{"compound": "thermal ALD of Mo on Mo(110) from Mo(PhMe)2, then O2, then H2", "system": "doses: 10 Pa for 2 s then 100 Pa for 10 s then 100 Pa for 10 s, with 5 s purges", "method": "a mean-field microkinetic model on rev-vdW-DF2 (worse than guessing on published processes)", "remark": "this model missed its lab check; depends on steps whose barriers are unknown; the model has no sink for the precursor's carbon, so any that stays limits growth; saturation is unsure, as dense layers rebuild the surface; self-limited growth", "net Mo GPC at 400 °C [atoms/nm²]": 1.1}